At the rev-vdW-DF2 level, SnW2TaSe3S5 (P3m1) (+2.4% biaxial strain in the (0001) plane) (remark: doubtful: it includes the strain energy of another functional's geometry) shows a strain energy per atom of 6.207 meV per atom.

According to PBE, HfPbS3 (Pnma) (-1.5% uniaxial strain along [010]) has a strain energy per atom of 1.699 meV per atom and a σ_uniaxial (tensile > 0) of -1.424 GPa.

According to PET-MAD-S 1.6 (machine-learned potential), GaScN2 (R-3m) (-1% biaxial strain in the (0001) plane) has a strain energy per atom of 3.563 meV per atom and a mean in-plane stress (negative in compression) of -5.614 GPa.

According to SevenNet-0 (machine-learned potential), MoP (P-6m2) (-1% biaxial strain in the (0001) plane) has a strain energy per atom of 2.122 meV per atom and a mean in-plane stress (negative in compression) of -2.296 GPa.

At the PBE level, A15 Nb3Sb (+2% uniaxial strain along [110], other dimensions held) shows a strain energy per atom of 5.986 meV per atom and a σ_uniaxial (tensile > 0) of 5.253 GPa.

At the PET-MAD-S 1.6 (machine-learned potential) level, a 2D form of ReMoS2Se2 (+0.75% biaxial strain in its plane) shows a strain energy per atom of 1.201 meV per atom and an average in-plane stress (tensile positive) of 0.834 N/m.

At the PBEsol level, RuCu2Al6 (I4/mmm) (+3% biaxial strain in the (001) plane, other dimensions held) (remark: doubtful) shows a strain energy per atom of 19.99 meV per atom.

According to PET-OMat-S (machine-learned potential), VTa2C3 (Immm) (-1.5% biaxial strain in the (100) plane) has a strain energy per atom of 9.047 meV per atom and a mean in-plane stress (negative in compression) of -9.326 GPa.

According to PET-OMat-S (machine-learned potential), Si5C3Ge2 (Cm) (+3.6% uniaxial strain along [001], other dimensions held) has a strain energy per atom of 10.66 meV per atom and a σ_uniaxial (tensile > 0) of 4.944 GPa.

At the PET-OMAD-S (machine-learned potential) level, Sn8AuNi (C222) (+4.5% uniaxial strain along [001]) shows a strain energy per atom of 10.57 meV per atom and a σ_uniaxial (tensile > 0) of 3.144 GPa.

At the GFN1-xTB (tight binding) level, W2S3Se (P3m1) (+1.2% biaxial strain in the (0001) plane) shows a strain energy per atom of 3.489 meV per atom and a mean in-plane stress (negative in compression) of 2.639 GPa.

According to PBE, a 2D form of SnTaS4 (-1.2% biaxial strain in its plane) (remark: doubtful) has a strain energy per atom of 2.781 meV per atom.

According to PBEsol, InScN2 (R-3m) (-2.4% biaxial strain in the (0001) plane) (remark: doubtful) has a strain energy per atom of 20.31 meV per atom.

According to LDA, GaInAsSb (Pmm2) (-2.4% uniaxial strain along [100]) has a strain energy per atom of 4.123 meV per atom and a σ_uniaxial (tensile > 0) of -1.998 GPa.

According to GFN1-xTB (tight binding), Mo2S3Se (Imm2) (+3% biaxial strain in the (001) plane) (remark: doubtful: it relaxed to a cell whose proportions differ from the given one's by over 8%) has a strain energy per atom of 10.21 meV per atom and a mean in-plane stress (negative in compression) of 2.709 GPa.

At the PBE level, HZO (HfZrO4) (Pc) (+1% uniaxial strain along [100], other dimensions held) shows a strain energy per atom of 1.190 meV per atom and a σ_uniaxial (tensile > 0) of 3.180 GPa.